Simulation summary

Compound; Symmetry; Case; Functional; Remark; Result
Rh1 W5; P4/mmm, tetragonal; -; rMS-RPBEl; -; cell volume per atom 16 Å^3/atom
Ag3 Ga2 In1 Se6; C2/m, monoclinic; -; PET-OMAD-S (machine-learned potential); -; formation energy per atom -0.3 eV/atom
Cl7 In1 Se1; P1, triclinic; -; HSE06+D3(BJ); -; theoretical band gap 4.1 eV
Ba3 Mg2 O14 Si4 Sr1; Cm, monoclinic; +3% [010] uniaxial strain; TASK; -; theoretical band gap 7.1 eV
At1 I3 Si1; Pmn2₁, orthorhombic; P = 6 GPa; DSH; -; theoretical band gap 2.3 eV
Al1 O3 Y1; Pnma, orthorhombic; (100)-plane biaxial strain: +2%; DFT-r2SCAN; -; "distance from O to its farthest first-shell neighbor 1.937 Å; perpendicular strain ε⊥ along the (100) normal -1.582 %"
CmS₂; Fm3̄m, cubic; -; DFT-PBEsol; -; "volumetric mass density 7.834 g/cc; average nearest-neighbor distance 2.777 Å; unit-cell parameter a 6.414 Å; mean S-site bond distance (CN = 4) 2.777 Å"
Ge4 S2 Se3 Sn1; R3̄m, rhombohedral; -; PET-OMat-S (machine-learned potential); -; "C44 47.33 GPa; Voigt-Reuss-Hill Poisson ratio ν_VRH 0.261; longitudinal wave velocity of the polycrystalline aggregate 4.270 km s⁻¹; transverse wave speed cT in a polycrystalline solid 2.428 km s⁻¹; Debye temperature (elastic) 284.2 K"
B1 Si1 Ti3; Cmcm, orthorhombic; P = 4 GPa; DFT-PBEsol; -; cell volume per atom 13 Å^3/atom
D019 Ni₃In; -; -; PET-OMat-S (machine-learned potential); -; cell volume per atom 13 Å^3/atom
Au2 Fe1 Ni1; P4mm, tetragonal; -; optPBE-vdW; -; μ_orb of the most magnetic element 0.064 μ_B
Ag1 Cu2 Ga1 Te4; I4̄2m, tetragonal; -; SevenNet-0 (machine-learned potential); -; cell volume per atom 28 Å^3/atom
As1 Pt1 Sb1 Sr1; P1̄, triclinic; -; DFT-PBEsol; -; formation energy per atom -0.8 eV/atom
Ge2 Nb1 Si2 Ti1; F222, orthorhombic; -; r²SCAN+SOC; -; cell volume per atom 15 Å^3/atom
Br6 K2 Na1 U1; Fm3̄m, cubic; -; DFT-PBEsol; doubtful: the gap is so narrow that the bands may be inverted; average electron effective mass 0.45 m_e
V6Ga2C; I4/mmm; -; DFT (LDA); -; theoretical band gap 0.0 eV